First-principles data

CF3CH2OH adsorbate on the (101) surface of α-cristobalite SiO2 with a single silanol coverage of 4.9 per nm², molecularly adsorbed at 0.61 per nm²; r2SCAN+rVV10; shortest hydrogen-to-acceptor distance, O-H···O, with the H from the adsorbate 1.73 angstrom; maximum adsorption-induced O–H bond length change 0.023 angstrom; maximum adsorption-induced C–F bond length change -0.014 angstrom; maximum adsorption-induced C–O bond length change 0.010 angstrom
Si(OEt)4 adsorbed on amorphous Si3N4 with 4.3 NH2 and 4.3 NH per nm², coverage 0.86 per nm², intact; r2SCAN+rVV10 (remark: one small patch, and a learned potential made the glass; the surface is metastable, as it has a lower form); length of the shortest N-H···O H-bond, measured from the surface H atom to the acceptor 2.09 angstrom; maximum adsorption-induced C–O bond length change 0.016 angstrom
SOCl2 adsorbed on Si(100)-(2×1), with one OH and one H on each dimer, and every OH on the same side of the row, coverage 0.85 per nm², intact; r2SCAN+rVV10 (remark: at best metastable, as a reacted form is lower in r2SCAN+rVV10); closest H···O hydrogen-bonding contact, surface O-H as donor 1.92 angstrom; maximum adsorption-induced S–Cl bond length change 0.012 angstrom; maximum adsorption-induced S–O bond length change 0.011 angstrom
hydroxylated α-Al2O3(0001) (15.3 bridging OH per nm²) with adsorbed SiHCl3, molecularly adsorbed at 0.73 per nm²; r2SCAN+rVV10; length of the shortest O-H···Cl H-bond, measured from the surface H atom to the acceptor 2.55 angstrom; maximum adsorption-induced Si–Cl bond length change 0.014 angstrom; maximum adsorption-induced Si–H bond length change -0.004 angstrom